DFT results

Q: What does DFT-PBEsol give for BAs (space group F-43m) (in biaxial tension in (111), equal strains in the plane, free along its normal)?
A: The mean in-plane true stress (at 0.8% biaxial strain) is 2.87 GPa, the mean in-plane true stress (at 2% biaxial strain) is 6.78 GPa, the mean in-plane true stress (at 4% biaxial strain) is 12.4 GPa, the mean in-plane true stress (at 6% biaxial strain) is 16.9 GPa, the mean in-plane true stress (at 8% biaxial strain) is 20.5 GPa and the mean in-plane true stress (at 10% biaxial strain) is 23.2 GPa.

Q: What does DFT-PBEsol give for ZrN (zirconium nitride) (space group Fm-3m) (in biaxial tension in (110), equal strains in the plane, free along its normal)?
A: The mean in-plane true stress (at 0.8% biaxial strain) is 3.98 GPa, the mean in-plane true stress (at 2% biaxial strain) is 9.49 GPa, the mean in-plane true stress (at 4% biaxial strain) is 18.1 GPa, the mean in-plane true stress (at 6% biaxial strain) is 25.7 GPa and the mean in-plane true stress (at 8% biaxial strain) is 32.0 GPa.